DFT results

Compound  Symmetry  Theory  Remark  Highest zone-center phonon frequency [cm-1]
WC-type MoN  P-6m2  LDA  without LO-TO splitting  523